At the r²SCAN level, neutral interstitial O (O<sub>i</sub>) in O4 Ta1 V1 [P2/c, no. 13] (24-atom cell) shows a net spin magnetic moment per cell of 6 μ_B and a largest local magnetic moment (spin contribution) of 1.531 μ_B.

At the r2SCAN+D3(BJ) level, a neutral P vacancy in In3AlN2P2 [Amm2] (32-atom cell) shows a net spin magnetic moment per cell of 0.934 μ_B and a largest local magnetic moment (spin contribution) of 0.073 μ_B.

At the AM05 level, a neutral Ti-on-Nb antisite (Ti<sub>Nb</sub>) (4-fold site) in Nb2 O8 Ti1 Zn1 [P2, no. 3] (24-atom cell) shows a net spin magnetic moment per cell of 1 μ_B.

According to BEEF-vdW, Ga on the Ge site (Ga<sub>Ge</sub>) in Co1 Ge2 Ir1 [Fm-3m, no. 225] (1 in 16) has a net spin magnetic moment per cell of 12.41 μ_B and a largest local magnetic moment (spin contribution) of 1.224 μ_B.

At the r2SCAN+D3(BJ) level, V substituting for Nb in Rb2NbCl6 [Fm-3m] (1 in 4) shows a net spin magnetic moment per cell of 4 μ_B.

According to LDA, Nb on the Hf site (Nb<sub>Hf</sub>) (next to 4 Se and 2 Te) in Hf3 Se5 Te3 Zr1 [P1, no. 1] (1 in 6) (remark: doubtful) has a net spin magnetic moment per cell of 0.296 μ_B and a largest local magnetic moment (spin contribution) of 0.176 μ_B.

At the r²SCAN level, a neutral Cu-on-Fe antisite in Cu2FeSiSe4 [Fmm2] (32-atom cell) (remark: doubtful: the moment doesn't fit the electron count, so bands are partly filled on this k-mesh) shows a net spin magnetic moment per cell of 3.296 μ_B and a largest local magnetic moment (spin contribution) of 3.371 μ_B.

According to GGA-PBEsol, F on the O site (F<sub>O</sub>) (4-fold site) in B6 Co4 O13 [I-43m, no. 217] (1 in 26) (remark: not the ground state) has a net spin magnetic moment per cell of 23 μ_B and a largest local magnetic moment (spin contribution) of 2.402 μ_B.

At the GGA-PBEsol level, C on the O site (C<sub>O</sub>) in CdIn<sub>2</sub>O<sub>4</sub> (cadmium indate) [I4<sub>1</sub>/amd, no. 141] (1 in 16) shows a net spin magnetic moment per cell of 2.099 μ_B and a largest local magnetic moment (spin contribution) of 0.682 μ_B.

According to r²SCAN, Ga on the vanadium site (Ga<sub>V</sub>) in trirutile Ta<sub>2</sub>VO<sub>6</sub> (1 in 4) (remark: not the ground state; doubtful: the moment doesn't fit the electron count, so bands are partly filled on this k-mesh) has a net spin magnetic moment per cell of 9.322 μ_B and a largest local magnetic moment (spin contribution) of 2.187 μ_B.

At the GGA-PBEsol level, Fe substituting for Cd in zinc-blende CdTe [F-43m] (1 in 16) shows a net spin magnetic moment per cell of 4 μ_B and a largest local magnetic moment (spin contribution) of 3.007 μ_B.

At the BEEF-vdW level, a neutral Na vacancy (V<sub>Na</sub>) in As1 Na1 Sr1 [F-43m, no. 216] (24-atom cell) shows a net spin magnetic moment per cell of 1 μ_B and a largest local magnetic moment (spin contribution) of 0.084 μ_B.